Computed values

Formula & Symmetry & Theory & Result \\
\hline
SnNa$_2$F$_6$ & P4$_2$/mnm & r2SCAN0 & high-frequency dielectric constant ε$_∞$ 1.82; min ω$_{opt}$(Γ) 39 1/cm; highest Γ-point phonon frequency including LO–TO splitting 629 1/cm \\
MgCrVO4 & Imma & HSE06, on the structure from r2SCAN+U & high-frequency dielectric constant ε$_∞$ 4.06 \\
GaGeO3 & P-31m & r2SCANh & high-frequency dielectric constant ε$_∞$ 3.48; min ω$_{opt}$(Γ) 180 1/cm; highest Γ-point phonon frequency including LO–TO splitting 771 1/cm \\
HfMgO$_3$ & R$\bar{3}$ & HSE06 & high-frequency dielectric constant ε$_∞$ 3.56; min ω$_{opt}$(Γ) 131 1/cm; highest Γ-point phonon frequency including LO–TO splitting 722 1/cm \\
TaNbO2N2 & P21 & r²SCAN & high-frequency dielectric constant ε$_∞$ 8.65; min ω$_{opt}$(Γ) 140 1/cm; highest Γ-point phonon frequency including LO–TO splitting 830 1/cm; average frequency ω$_{avg}$ of the polar lattice vibrations 352 1/cm \\
geikielite (TiMgO$_3$) & R$\bar{3}$ & r2SCANh & high-frequency dielectric constant ε$_∞$ 4.18; min ω$_{opt}$(Γ) 230 1/cm; highest Γ-point phonon frequency including LO–TO splitting 831 1/cm \\
BaO$_3$ & Aea2 & PBE0 & high-frequency dielectric constant ε$_∞$ 2.75; min ω$_{opt}$(Γ) 55 1/cm; highest Γ-point phonon frequency including LO–TO splitting 966 1/cm \\
Cr$_2$CuO$_4$ & I4$_1$/amd & HSE06, on the structure from r2SCAN+U & high-frequency dielectric constant ε$_∞$ 5.36 \\